Computed values

the reaction MoO2(acac)2* → MoO2(CH3C(O)CHC(CH2)O)(acac)* + H* on Mo(321) precovered with 1.2 acac per nm², 1.67 nm² cell, acac: acetylacetonate | rev-vdW-DF2 (remark: this method missed its lab check on clean surfaces' barriers) | activation barrier from the adsorbed reactant: 0.94 eV | energy of the transition state relative to the gas-phase reactant: -5.24 eV